DFT results

Ni5Al [C2/m, No. 12]
functional: r2SCAN
volume: 10.8 Å³/atom

SrPt3As [P4mm]
functional: r2SCAN
states at the Fermi level: 0.62 per eV per atom

AlCrTiO6 [P42nm, No. 102]
functional: r2SCAN+U
log moment slope with log volume: 2.65
hydrostatic bulk modulus: 235 GPa

Mg2Rh5Si2Sb [P4/mbm, No. 127]
functional: r2SCAN
shear modulus: 76.0 GPa
Young's modulus: 198 GPa
Poisson ratio: 0.30
density: 8.04 g/cm³
hydrostatic bulk modulus: 163 GPa
universal anisotropy index: 0.11